We ran G0W0@ωB97X-D3(BJ)//ωB97X-D3(BJ) on gaseous Si(nPr)(OMe) (name: methoxo(propyl)silicon) (remark: not checked against measurements) and found that its binding energy of occupied level 14 counted down from the HOMO, degenerate levels counted once is 22.0 eV, its binding energy of occupied level 15 counted down from the HOMO, degenerate levels counted once is 22.6 eV, its binding energy of occupied level 16 counted down from the HOMO, degenerate levels counted once is 24.7 eV and its binding energy of occupied level 17 counted down from the HOMO, degenerate levels counted once is 31.2 eV.
We ran G0W0@ωB97X-D3(BJ)//ωB97X-D3(BJ) on gaseous TeH(OSiMe3) (name: hydrido(trimethylsiloxo)tellurium) (remark: not checked against measurements) and found that its binding energy of occupied level 14 counted down from the HOMO, degenerate levels counted once is 23.0 eV and its binding energy of occupied level 15 counted down from the HOMO, degenerate levels counted once is 29.8 eV.